Q: What does a photodiode's simulation (drift-diffusion, with HSE06's gap and AMSET on r²SCAN's bands) give for MgCd4TeS4 (I-4) (wavelength: 670, thickness: 2500, diameter: 30, bias: 5, gap: HSE06, bands: semilocal)?
A: The quantum efficiency under 670 nm illumination is 0.00 % and the efficiency-bandwidth product is 0.00 GHz.